In₂PAs in P3m1, trigonal was studied in GFN1-xTB (tight binding), where its lowest optical phonon at the zone centre (negative if imaginary) equals 21.17 cm⁻¹. Within MACE-MPA-0 (machine-learned potential), Hf₂Ag in I4/mmm, tetragonal is found to have a lowest optical phonon at the zone centre (negative if imaginary) of 104.6 cm⁻¹. Within EAM (force field), CoNiCu₂ in P4mm, tetragonal is found to have a lowest optical phonon at the zone centre (negative if imaginary) of 132.2 cm⁻¹. Within MACE-MPA-0 (machine-learned potential), YbSi in Cmcm (-0.8% uniaxial strain along [100]) is found to have a lowest optical phonon at the zone centre (negative if imaginary) of 71.63 cm⁻¹. SrCuGaP2 in I-4m2 was studied in PET-OMat-S (machine-learned potential), where its lowest optical phonon at the zone centre (negative if imaginary) equals 74.79 cm⁻¹. Within PBE, matlockite (PbFCl) is found to have a lowest optical phonon at the zone centre (negative if imaginary) of 46.82 cm⁻¹. Al₅GaP₆ in P31m, trigonal ((0001) plane strained biaxially by +1.6%) was studied in PET-MAD-S 1.6 (machine-learned potential), where its lowest optical phonon at the zone centre (negative if imaginary) equals 105.4 cm⁻¹. Within PBEsol, Al5InSb6 in P31m is found to have a lowest optical phonon at the zone centre (negative if imaginary) of 40.56 cm⁻¹. Within PET-OMat-S (machine-learned potential), Al₂PSb in R3m, rhombohedral ((0001) plane strained biaxially by -1%) is found to have a lowest optical phonon at the zone centre (negative if imaginary) of 68.94 cm⁻¹. ZnSi2O5 in Cmcm was studied in SevenNet-l3i5 (machine-learned potential), where its lowest optical phonon at the zone centre (negative if imaginary) equals 96.01 cm⁻¹. Within LDA, Cr₂AsBr₂I in Pmm2, orthorhombic is found to have a lowest optical phonon at the zone centre (negative if imaginary) of 34.75 cm⁻¹. Within PBE, Cd₂SeTe in P3m1, trigonal (under biaxial strain of +3% in the (0001) plane, other dimensions fixed) is found to have a lowest optical phonon at the zone centre (negative if imaginary) of 30.43 cm⁻¹. wurtzite ZnS in P6₃mc, hexagonal was studied in PBE, where its lowest optical phonon at the zone centre (negative if imaginary) equals 67.00 cm⁻¹. Within r2SCAN+rVV10, half-Heusler TaFeSb in F-43m, cubic is found to have a lowest optical phonon at the zone centre (negative if imaginary) of 184.4 cm⁻¹. Within optB88-vdW, WS₃ in Pm-3m, cubic ((001) plane strained biaxially by +4.5%) (remark: doubtful) is found to have a lowest optical phonon at the zone centre (negative if imaginary) of -151.8 cm⁻¹. Within PBEsol, L21 NbFe₂Al ((001) plane strained biaxially by -0.75%) is found to have a lowest optical phonon at the zone centre (negative if imaginary) of 236.8 cm⁻¹.